Computed values

We ran AM05 on Sr3NiAl3Ge2 (No. 157) and found that its density of states within about 0.4 eV of the Fermi energy is 0.465 states/eV per atom.
When Sc3Pd2Ag (No. 123) is calculated with r²SCAN, the lattice parameter along the a axis is 3.325 Å, the c-axis lattice parameter is 10.10 Å, the volumetric mass density is 6.776 g/cm³, the mean distance to the closest neighbouring atom is 2.876 Å and the mean nearest-neighbour (NN) distance of silver for a coordination number of 8 is 2.954 Å.
We ran r²SCAN on TaNbSbO7F (No. 38) and found that its mean atomic volume is 12.0 Å³ per atom.
When Sr4NbSb3O14 (No. 8) is calculated with SevenNet-l3i5 (machine-learned potential), the ΔEf is -2.23 eV atom⁻¹.
When AlGa4NP4 (Cm) is calculated with r²SCAN, the effective mass of electrons is 0.15 m₀.
When Ta5Nb3O12 (No. 1) is calculated with r²SCAN (remark: doubtful), the effective mass of electrons is 1.97 m₀.
When the (001) YCu4 surface (No. 139) (6.7 Å thick) is calculated with PBEsol, the density of states within about 0.2 eV of the Fermi energy is 0.426 states/eV per atom.
When a neutral Mg vacancy defect in MgZn2WO6 (No. 146) (40 atoms per supercell) is calculated with HSE06, the computed largest energy gap near the Fermi level is 3.359 eV, the computed electronic gap between occupied and empty levels is 0.746 eV, the total spin moment ms of the cell is 2 μB and the largest single-site spin moment (m_max) is 0.379 μB.